DFT results

compound; space group; case; functional; remark; result
CrFe2Al; P4/mmm; (110) surface, 7.8 Å film; PBEsol+DMFT; -; "largest lasting moment of a d shell in the paramagnet 0.828 μB; largest instantaneous moment of a d shell 2.257 μB; mass enhancement of the quasiparticles 1.708"
L12 PtNi3; Pm-3m; Ir_Pt, substitution level 1/8; PBEsol+DMFT; -; "largest lasting moment of a d shell in the paramagnet 0.314 μB; largest instantaneous moment of a d shell 1.059 μB"
Zr2Co3Al; P63/mmc; -; PBEsol+DMFT; -; "largest lasting moment of a d shell in the paramagnet 0.132 μB; largest instantaneous moment of a d shell 1.448 μB; mass enhancement of the quasiparticles 1.246"
RhNi3; I4/mmm; -; PBEsol+DMFT; -; "largest lasting moment of a d shell in the paramagnet 0.252 μB; largest instantaneous moment of a d shell 1.233 μB; mass enhancement of the quasiparticles 1.776"
D03 Fe3Si; -; -; PBEsol+DMFT; -; "largest lasting moment of a d shell in the paramagnet 2.300 μB; largest instantaneous moment of a d shell 2.578 μB"
Fe7Ir; P4/mmm; Ag substituting for Ir, 1 in 4; PBEsol+DMFT; -; "largest lasting moment of a d shell in the paramagnet 2.202 μB; largest instantaneous moment of a d shell 2.565 μB"
V2FeNiSn2; I-42d; (110) surface, 6.1 Å film; PBEsol+DMFT; -; "largest lasting moment of a d shell in the paramagnet 1.961 μB; largest instantaneous moment of a d shell 2.644 μB; mass enhancement of the quasiparticles 2.042"
ZrRh3B; Pm-3m; Au substituting for Rh, 1 in 24; PBEsol+DMFT; -; "largest lasting moment of a d shell in the paramagnet 0.049 μB; largest instantaneous moment of a d shell 1.221 μB"
LaRh2P2; P4/nmm; -; PBEsol+DMFT; -; "largest lasting moment of a d shell in the paramagnet 0.119 μB; largest instantaneous moment of a d shell 1.224 μB; mass enhancement of the quasiparticles 1.083"
NiSe; -; thin (110)-oriented layer, ≈9-Å-thick layer; PBEsol+DMFT; -; "largest lasting moment of a d shell in the paramagnet 0.666 μB; largest instantaneous moment of a d shell 1.088 μB; mass enhancement of the quasiparticles 2.663"
Ti2Co3Al2; R3m; (11-20) surface, 4.1 Å film; PBEsol+DMFT; -; "largest lasting moment of a d shell in the paramagnet 1.047 μB; largest instantaneous moment of a d shell 1.693 μB; mass enhancement of the quasiparticles 2.497"
Sr4Ni4Sb3AsN2; P1; -; PBEsol+DMFT; -; "largest lasting moment of a d shell in the paramagnet 0.106 μB; largest instantaneous moment of a d shell 1.065 μB; mass enhancement of the quasiparticles 1.263"
Pb2FeTaO6; Amm2; v_Pb×, supercell of 30 atoms; PBEsol+DMFT; not the ground state; "largest lasting moment of a d shell in the paramagnet 4.613 μB; largest instantaneous moment of a d shell 4.654 μB"
MnGaGe; I4/mmm; -; PBEsol+DMFT; -; "largest lasting moment of a d shell in the paramagnet 2.377 μB; largest instantaneous moment of a d shell 2.881 μB"
Ba2TiRuO6; I4/mmm; -; PBEsol+DMFT; -; "largest lasting moment of a d shell in the paramagnet 1.567 μB; largest instantaneous moment of a d shell 1.997 μB"
TiVAs; P4/nmm; (100) facet, 10.6 Å thin film; PBEsol+DMFT; -; "largest lasting moment of a d shell in the paramagnet 0.645 μB; largest instantaneous moment of a d shell 2.063 μB; mass enhancement of the quasiparticles 1.317"
Co2B; I4/mmm; -; PBEsol+DMFT; -; "largest lasting moment of a d shell in the paramagnet 0.364 μB; largest instantaneous moment of a d shell 1.475 μB; mass enhancement of the quasiparticles 1.635"
Ti4Co3Pt; C2/m; -; PBEsol+DMFT; -; "largest lasting moment of a d shell in the paramagnet 0.421 μB; largest instantaneous moment of a d shell 1.631 μB; mass enhancement of the quasiparticles 1.474"
VO2; Cmcm; -; PBEsol+DMFT; -; "largest lasting moment of a d shell in the paramagnet 1.909 μB; largest instantaneous moment of a d shell 2.150 μB"
HfCoSi; Pnma; W_Hf, doped with 25% tungsten; PBEsol+DMFT; -; "largest lasting moment of a d shell in the paramagnet 0.184 μB; largest instantaneous moment of a d shell 1.405 μB"
PdCuAsO; P4/nmm; (100) facet, 5.8 Å thin film; PBEsol+DMFT; -; "largest lasting moment of a d shell in the paramagnet 0.330 μB; largest instantaneous moment of a d shell 0.889 μB; mass enhancement of the quasiparticles 1.276"
L12 CrPt3; Pm-3m; Pd_Cr, doped with 25% palladium; PBEsol+DMFT; -; "largest lasting moment of a d shell in the paramagnet 3.439 μB; largest instantaneous moment of a d shell 3.704 μB"
ordered Hf0.5Ti0.5Br3; P-31m; Se_Br, doped with 16.7% selenium; PBEsol+DMFT; -; "largest lasting moment of a d shell in the paramagnet 0.542 μB; largest instantaneous moment of a d shell 1.461 μB"
Mo2IrNiGe2; P-4m2; (001) facet, 6.3 Å thin film; PBEsol+DMFT; -; "largest lasting moment of a d shell in the paramagnet 0.727 μB; largest instantaneous moment of a d shell 1.915 μB; mass enhancement of the quasiparticles 1.691"
FeCo3Ni2; P3m1; (11-20) facet, 4.9 Å thin film; PBEsol+DMFT; -; "largest lasting moment of a d shell in the paramagnet 2.657 μB; largest instantaneous moment of a d shell 2.848 μB"
Ta2Nb; -; thin (10-10)-oriented layer, slab thickness ca. 12 Å, Miller indices {211} referred to the underlying cubic lattice; PBEsol+DMFT; -; "largest lasting moment of a d shell in the paramagnet 0.130 μB; largest instantaneous moment of a d shell 1.735 μB; mass enhancement of the quasiparticles 1.033"
MnFeCo2; I-4m2; -; PBEsol+DMFT; -; "largest lasting moment of a d shell in the paramagnet 1.462 μB; largest instantaneous moment of a d shell 2.489 μB"
VWAsP; Pmn21; (010) surface, 5.7 Å film; PBEsol+DMFT; -; "largest lasting moment of a d shell in the paramagnet 0.412 μB; largest instantaneous moment of a d shell 1.906 μB; mass enhancement of the quasiparticles 1.253"
Cs2TlTiCl6; Fm-3m; -; PBEsol+DMFT; -; "largest lasting moment of a d shell in the paramagnet 0.998 μB; largest instantaneous moment of a d shell 1.393 μB"
MoCuAl2; P4/mmm; In substituting for Al, 12.5% In; PBEsol+DMFT; -; "largest lasting moment of a d shell in the paramagnet 0.338 μB; largest instantaneous moment of a d shell 1.728 μB"
CaF2-type NiSi2; -; Si-site vanadium, doped with 6.25% vanadium; PBEsol+DMFT; -; "largest lasting moment of a d shell in the paramagnet 0.871 μB; largest instantaneous moment of a d shell 2.119 μB"
Fe2Co3Pt5; P4/mmm; -; PBEsol+DMFT; -; "largest lasting moment of a d shell in the paramagnet 2.561 μB; largest instantaneous moment of a d shell 2.812 μB"